First-principles data

When the band of the Si-O stretch of O bonded to Hf and Si (one mode per cell) at the reacting site after the step O-H* + Si(nPr)Cl3 → O-Si(nPr)Cl2* + HCl on hydroxylated (1̄11) surface of monoclinic HfO₂ with 2.3 terminal OH/nm² and 2.3 bridging OH/nm² (A_cell = 1.3 nm²) is calculated with PBEsol (remark: the product may have lower forms), the mean length of the stretching bonds is 1.656 Å.
We ran PBEsol on the band of the Si-O stretch of OH bonded to Si (mixed with the motion of the slab's own bonds; the lower in wavenumber of 2 such; 7 modes per cell) at the reacting site before the step O-H* + HfCl4 → O-HfCl3* + HCl on fully OH-passivated Si(111) (one group on each first-layer atom) (A_cell = 1.2 nm²) (remark: an idealized termination) and found that its mean length of the stretching bonds is 1.680 Å.
We ran rev-vdW-DF2 on the band of the antisymmetric C-H stretch of CH2 bonded to C and three Ru (one mode per cell) at the reacting site before the step Et* → CH2=CH2* + H* (earlier: Et is adsorbed alone) on clean Ru(0001) (A_cell = 1.0 nm²) and found that its mean length of the stretching bonds is 1.161 Å.
When the band of the C-O stretch of CO bonded to Ru (the higher in wavenumber of 2 such; one mode per cell) at the reacting site after the step O-Ru(C5H5)(CO)2* + H2O → O-Ru(OH)(CO)2* + CpH (earlier: RuCpEt(CO)2 binds at O-H and loses Et as C2H6) on α-cristobalite SiO2(101) with 4.9 single silanols per nm² (1.6 nm² cell) is calculated with PBEsol (remark: the product may have lower forms), the mean length of the stretching bonds is 1.155 Å.